Formula, Symmetry, System, Functional, Remark, Result
CoPtZn2, Fm-3m, "(1 1 0) slab, d_slab = 6.2 Å", PBEsol, -, work function Φ 4.9 eV
Pb4MgSe3S2, P1, -, PBEsol, -, atomic volume 26 Å³/atom
La6YS8, I4/mmm, "neutral La vacancy (V_La), calculated in a cell of 30 atoms", r2SCAN, -, average outward displacement of the defect's nearest neighbors 0.044 Å; maximum atomic displacement in the host lattice 0.074 Å
Ba2OTe, P4/nmm, "Sb substituting for Te (Sb_Te), 12.5% Sb doping", r2SCAN, -, total magnetic moment per cell 0.999 μB; maximum site-projected spin moment 0.284 μB
tetragonal YSi2, -, "Cd substituting for Si (Cd_Si), 1/20 substitution", r2SCAN, -, substitution energy 0.0 eV
Ga8AsSb7, P2, "neutral Sb-on-Ga antisite (site 2 of 4), 32-atom cell, from the pure elements", HSE06, doubtful: it includes the strain energy of another functional's geometry, formation energy 2.4 eV
Pd2AgGa, P4/mmm, "(1 1 0) slab, d_slab = 8.2 Å", PBEsol, -, work function Φ 4.7 eV
CaH2PbO2Br2, Cm, "I substituting for Br (I_Br) (site 2 of 2), 1/8 substitution", r²SCAN+rVV10, -, substitution energy 0.6 eV
Ta3Si2, P4/mbm, "neutral Ta antisite on the Si site (Ta_Si), 30-atom cell, Si-rich growth conditions", PBEsol, -, formation energy 4.7 eV
Sr2CaMg3, -, "(110)-cut slab, ~9 Å thick, indexed on the ordered crystal's axes, outermost Ca replaced by Y", r2SCAN, -, density of states N(E) averaged over approximately E_F ± 0.2 eV 1.112 states/eV per atom
SrMg2PtSi, I4mm, -, HSE03, -, density of states N(E) averaged over approximately E_F ± 0.4 eV 0.347 states/eV per atom
Y4CoAg, C2/c, "(1 1 0) slab, d_slab = 13.5 Å", rMS-RPBEl, doubtful: it includes the strain energy of another functional's geometry, E_surf 0.8 J/m²
Pd2Ni, I4/mmm, "(0 0 1) slab, d_slab = 16.3 Å", PBEsol+SOC, -, E_surf 1.8 J/m²
ScZrCu4Ga2, P-6m2, -, BEEF-vdW, doubtful: it includes the strain energy of another functional's geometry, enthalpy of formation -0.3 eV per atom
AgAuSn2Sb2, P-4m2, -, HSE06, -, elastic Debye temperature θ_D 75.27 K
Mo5B2P, I4/mcm, -, SOGGA11, -, atomic volume 12 Å³/atom